DFT results

Q: What does PBE0-D3(BJ) on r2SCAN+rVV10 geometries give for one H2 molecule in non-crystalline Al2SiO5 (at the migration bottleneck of one glass model, inside a ring with 5 Al, 1 Si and 6 O members, centred 1.75 Å from the nearest atom before gas insertion, tightest contact 1.90 Å from guest H to host O) (remark: not checked against measurements; a learned potential made the glass)?
A: The permeation barrier (highest point on the lowest-barrier path through the glass, relative to the free gas) is 1.28 eV.

Task: estimate the r2SCAN+rVV10 result for one H2 molecule in a-C:H network whose H atomic fraction is 36% (represented by C96H54) (site: one cell's bottleneck, ring: 23 C, center to nearest atom of undisturbed glass: 1.64 Å, shortest contact: H–H 1.73 Å) (remark: this method missed its lab check on average over such films; the glass is a bond-switching model).
Answer: permeation barrier (highest point on the lowest-barrier path through the glass, relative to the free gas) 0.72 eV, diffusion energy barrier ΔE_diff (top of the easiest pathway through the glass, with the lowest-energy site as zero) 0.77 eV and zero-point energy correction to the permeation barrier 0.15 eV

Task: estimate the r2SCAN+rVV10 result for one NH3 molecule in porous organosilicate glass (SiCOH) with two methyl groups to three Si (modelled as Si27C18O45H54) (at one cell's bottleneck, centred 2.69 Å from the nearest atom of the undisturbed glass, closest contact H to O 2.36 Å) (remark: not checked against measurements; the glass is a bond-switching model; the top is approximate, as no saddle converged).
Answer: permeation barrier (highest point on the lowest-barrier path through the glass, relative to the free gas) -0.27 eV, diffusion energy barrier ΔE_diff (top of the easiest pathway through the glass, with the lowest-energy site as zero) 0.14 eV and zero-point energy correction to the permeation barrier 0.04 eV

Task: estimate the r2SCAN+rVV10 result for one CO molecule in Si30C10O55H30 model of organosilicate glass (SiCOH) with a methyl-to-silicon ratio of 1:3 (at one supercell's bottleneck, with a closest C–H contact of 2.41 Å and its centre 0.71 Å from the nearest atom of the empty host) (remark: not checked against measurements; the glass is a bond-switching model; the gas only turns or shifts at the saddle; a lower path may be missing).
Answer: permeation barrier (highest point on the lowest-barrier path through the glass, relative to the free gas) 0.45 eV, diffusion energy barrier ΔE_diff (top of the easiest pathway through the glass, with the lowest-energy site as zero) 0.70 eV and zero-point energy correction to the permeation barrier 0.03 eV

Q: What does r2SCAN+rVV10 give for one CO molecule in OSG (SiCOH) with a Si-CH2-Si to Si-O-Si ratio of 1:3 (Si32C16O48H32 cell) (closest guest–host pair C···O at 2.69 Å, in one cell's bottleneck, bounded by a ring of 7 Si plus 7 O and centred 2.46 Å from the nearest atom of the glass without the guest) (remark: not checked against measurements; the glass is a bond-switching model)?
A: The permeation barrier (highest point on the lowest-barrier path through the glass, relative to the free gas) is 0.34 eV, the diffusion energy barrier ΔE_diff (top of the easiest pathway through the glass, with the lowest-energy site as zero) is 0.61 eV and the zero-point energy correction to the permeation barrier is 0.05 eV.

Task: estimate the rev-vdW-DF2 on r2SCAN+rVV10 geometries result for one CO2 molecule in amorphous Si36N22C28H54 (SiCN:H, [H] = 39 at.%) (remark: not checked against measurements; the glass is a bond-switching model; for the intact gas, which may also react with the glass; in some cells the top is approximate, as no saddle converged).
Answer: permeation energy barrier ΔE_perm (top of the easiest pathway through the glass, with the free gas as zero), median value for 5 cells 0.32 eV and diffusion energy barrier ΔE_diff (top of the easiest pathway through the glass, with the lowest-energy site as zero), median value for 5 cells 0.70 eV

Task: estimate the r2SCAN on r2SCAN+rVV10 geometries result for one He atom in non-crystalline Ta2O5 (closest guest–host pair He···O at 2.04 Å, in one cell's bottleneck, bounded by a ring of 6 Ta plus 6 O and centred 1.83 Å from the nearest atom of the glass without the guest) (remark: not checked against measurements; a learned potential made the glass).
Answer: permeation barrier (highest point on the lowest-barrier path through the glass, relative to the free gas) 1.04 eV and diffusion energy barrier ΔE_diff (top of the easiest pathway through the glass, with the lowest-energy site as zero) 1.05 eV

Task: estimate the PBE0-D3(BJ) on r2SCAN+rVV10 geometries result for one NH3 molecule in amorphous SiO2 with one OH group to six Si (modelled as Si36O75H6) (at one cell's bottleneck, centred 0.6 Å from the nearest atom of the undisturbed glass, closest contact H to O 2.01 Å) (remark: not checked against measurements; the glass is a bond-switching model; what the saddle joins is unconfirmed; the barrier is only a lower bound for its path; a lower path may be missing).
Answer: permeation barrier (highest point on the lowest-barrier path through the glass, relative to the free gas) 0.56 eV and diffusion energy barrier ΔE_diff (top of the easiest pathway through the glass, with the lowest-energy site as zero) 1.39 eV

Task: estimate the PBE0-D3(BJ) on r2SCAN+rVV10 geometries result for one Ar atom in a-SiO2 (normal density, bond-switching model) (closest guest–host pair Ar···O at 2.62 Å, in one cell's bottleneck, bounded by a ring of 7 Si plus 7 O and centred 2.22 Å from the nearest atom of the glass without the guest) (remark: the same calculation in r2SCAN+rVV10 missed its lab check on average over such films; the glass is a bond-switching model).
Answer: permeation barrier (highest point on the lowest-barrier path through the glass, relative to the free gas) 1.40 eV and diffusion energy barrier ΔE_diff (top of the easiest pathway through the glass, with the lowest-energy site as zero) 1.65 eV

Q: What does r2SCAN+rVV10 give for one Xe atom in organosilicate glass (SiCOH) with one methyl group to each Si (modelled as Si22C22O33H66) (at one cell's bottleneck, centred 1.92 Å from the nearest atom of the undisturbed glass, closest contact Xe to H 2.77 Å) (remark: not checked against measurements; the glass is a bond-switching model)?
A: The permeation barrier (highest point on the lowest-barrier path through the glass, relative to the free gas) is 0.96 eV, the diffusion energy barrier ΔE_diff (top of the easiest pathway through the glass, with the lowest-energy site as zero) is 1.10 eV and the zero-point energy correction to the permeation barrier is 0.01 eV.

Task: estimate the PBE0-D3(BJ) on r2SCAN+rVV10 geometries result for one N2 molecule in sp²-bonded amorphous BN (at the bottleneck of one simulation cell, in a ring of 9 B and 9 N, centered 2.13 Å from the nearest atom of the unperturbed glass, shortest N–N contact 2.48 Å) (remark: not checked against measurements; the glass is a bond-switching model; for the intact gas, which may also react with the glass).
Answer: permeation barrier (highest point on the lowest-barrier path through the glass, relative to the free gas) 1.19 eV and diffusion energy barrier ΔE_diff (top of the easiest pathway through the glass, with the lowest-energy site as zero) 1.26 eV

Q: What does PBE0-D3(BJ) on r2SCAN+rVV10 geometries give for one Ne atom in fluorosilicate glass (SiOF) with 7% F (modelled as Si36F8O68) (at one cell's bottleneck, in a ring of 8 Si and 8 O atoms, centred 1.78 Å from the nearest atom of the undisturbed glass, closest contact Ne to F 2.37 Å) (remark: not checked against measurements; the glass is a bond-switching model; the top is approximate, as no saddle converged)?
A: The permeation barrier (highest point on the lowest-barrier path through the glass, relative to the free gas) is 0.48 eV and the diffusion energy barrier ΔE_diff (top of the easiest pathway through the glass, with the lowest-energy site as zero) is 0.57 eV.

Q: What does r2SCAN on r2SCAN+rVV10 geometries give for one CO2 molecule in amorphous SiBCN with 8 at.% H (Si28B24N54C8H10 model) (at one supercell's bottleneck, with a closest O–H contact of 1.92 Å and its centre 2.43 Å from the nearest atom of the empty host) (remark: not checked against measurements; the glass is a bond-switching model; for the intact gas, which may also react with the glass; the gas reacts beyond the saddle)?
A: The permeation barrier (highest point on the lowest-barrier path through the glass, relative to the free gas) is 0.86 eV and the diffusion energy barrier ΔE_diff (top of the easiest pathway through the glass, with the lowest-energy site as zero) is 1.14 eV.

Task: estimate the PBE0-D3(BJ) on r2SCAN+rVV10 geometries result for one N2 molecule in non-crystalline HfSiO4 (at the migration bottleneck of one glass model, inside a ring with 1 Hf, 5 Si and 6 O members, centred 1.87 Å from the nearest atom before gas insertion, tightest contact 2.42 Å from guest N to host O) (remark: not checked against measurements; a learned potential made the glass).
Answer: permeation barrier (highest point on the lowest-barrier path through the glass, relative to the free gas) 1.80 eV and diffusion energy barrier ΔE_diff (top of the easiest pathway through the glass, with the lowest-energy site as zero) 1.79 eV

Task: estimate the r2SCAN on r2SCAN+rVV10 geometries result for one Kr atom in amorphous SiOCN with 11 at.% H (Si40O40N18C10H14 model) (at the migration bottleneck of one glass model, inside a ring with 7 Si, 2 N and 5 O members, centred 1.83 Å from the nearest atom before gas insertion, tightest contact 2.57 Å from guest Kr to host O) (remark: not checked against measurements; the glass is a bond-switching model).
Answer: permeation barrier (highest point on the lowest-barrier path through the glass, relative to the free gas) 3.76 eV and diffusion energy barrier ΔE_diff (top of the easiest pathway through the glass, with the lowest-energy site as zero) 3.87 eV

Q: What does PBE0-D3(BJ) on r2SCAN+rVV10 geometries give for one Ar atom in non-crystalline Si4O5N2 (at the migration bottleneck of one glass model, inside a ring with 6 Si, 1 N and 5 O members, centred 1.97 Å from the nearest atom before gas insertion, tightest contact 2.54 Å from guest Ar to host O) (remark: not checked against measurements; a learned potential made the glass)?
A: The permeation barrier (highest point on the lowest-barrier path through the glass, relative to the free gas) is 2.24 eV and the diffusion energy barrier ΔE_diff (top of the easiest pathway through the glass, with the lowest-energy site as zero) is 2.48 eV.